{"compound": "hexagonal NbW₄CrN₆", "space_group": "P6̄m2, #187", "system": "neutral antisite chromium on the tungsten sublattice (site 2 of 2), 48-atom simulation cell, with respect to the elemental phases", "method": "DFT-r2SCAN", "remark": "not the ground state; doubtful: it includes the strain energy of another functional's geometry", "ΔEf [eV]": -1.32}
{"compound": "monoclinic CaY₂ZrAs₄", "space_group": "P2/m, #10", "system": "neutral antisite calcium on the zirconium sublattice, 32-atom simulation cell, with respect to the elemental phases", "method": "DFT-HSE06", "remark": "doubtful: it includes the strain energy of another functional's geometry", "ΔEf [eV]": 1.22}
{"compound": "TiW2MoAl12", "space_group": "Pmm2", "system": "neutral O interstitial, 32-atom cell, from the pure elements", "method": "DFT-HSE06", "remark": "doubtful: it includes the strain energy of another functional's geometry", "ΔEf [eV]": -1.35}
{"compound": "Mg4Ta3TiN8", "space_group": "R-3m", "system": "neutral Mg vacancy (site 2 of 2), 32-atom cell, from the pure elements", "method": "r2SCAN+SOC", "remark": "doubtful: it includes the strain energy of another functional's geometry", "ΔEf [eV]": 2.07}
{"compound": "SrNbO3", "space_group": "R-3c", "system": "neutral O vacancy, 40-atom cell, from the pure elements", "method": "DFT-HSE06", "remark": "doubtful: it includes the strain energy of another functional's geometry", "ΔEf [eV]": 6.08}
{"compound": "Pb4SSeTe2", "space_group": "P2/m", "system": "neutral Pb vacancy (next to 1 S, 2 Se and 3 Te), 32-atom cell, from the pure elements", "method": "DFT-PBEsol", "ΔEf [eV]": 2.24}
{"compound": "monoclinic SrMg₆In₆", "space_group": "C2/m, #12", "system": "neutral antisite indium on the magnesium sublattice (site 2 of 2), 26-atom simulation cell, with respect to the elemental phases", "method": "DFT-HSE06", "remark": "doubtful: it includes the strain energy of another functional's geometry", "ΔEf [eV]": 0.17}
{"compound": "tetragonal BaAl₂Sn₂", "space_group": "I4/mmm, #139", "system": "neutral missing barium atom, 25-atom simulation cell, with respect to the elemental phases", "method": "DFT-r2SCAN", "remark": "doubtful: it includes the strain energy of another functional's geometry", "ΔEf [eV]": 2.77}
{"compound": "Cs2PdH4", "space_group": "P42/mnm", "system": "neutral H vacancy (site 2 of 2), 28-atom cell, from the pure elements", "method": "DFT-PBEsol", "ΔEf [eV]": 1.26}
{"compound": "monoclinic NaScAs₂O₇", "space_group": "C2, #5", "system": "neutral missing oxygen atom (site 1 of 4), 33-atom simulation cell, with respect to the elemental phases", "method": "rMS-RPBEl", "remark": "doubtful: it includes the strain energy of another functional's geometry", "ΔEf [eV]": 2.23}
{"compound": "tetragonal Ba₂Bi", "space_group": "I4/mmm, #139", "system": "neutral missing bismuth atom, 30-atom simulation cell, Bi-rich chemical potentials", "method": "rev-vdW-DF2", "remark": "doubtful: it includes the strain energy of another functional's geometry", "ΔEf [eV]": 3.35}
{"compound": "hexagonal ZrMo₂N₃", "space_group": "P6₃/mcm, #193", "system": "neutral missing molybdenum atom, 36-atom simulation cell, with respect to the elemental phases", "method": "DFT (LDA)", "remark": "doubtful: it includes the strain energy of another functional's geometry", "ΔEf [eV]": 1.81}